Calculated properties

r2SCAN predicts that RuV2(211) in I4/mmm, tetragonal has a specific surface energy of 3.29 J m-2.

PBEsol gives ScTi5N4 in P-1 a calculated density of 4.88 g/cm3, a formation energy ΔEcp relative to the most competing phases of 12 meV atom⁻¹ and a density of states at the Fermi energy of 0.42 per eV per atom.

r2SCAN predicts that the (13-1) surface of Ni2PtSi6 in C2/c (no spin) has a specific surface energy of 0.99 J m-2.

the study of a defect in DD-RSH-CAM (with r2SCAN+rVV10's lattice and size correction) gives a H_i center in Bi2F13In3O in P-1, triclinic an interstitial H donor level below the CBM (DD-RSH-CAM) of 0.70 eV, an acceptor charge transition level (CTL) of the defect above EV in DD-RSH-CAM of 5.27 eV, a DD-RSH-CAM depth of the defect's deepest level from the nearer band edge of 0.70 eV and a DD-RSH-CAM formation energy of H_i⁺ at the VBM referenced to H2 gas of -4.83 eV.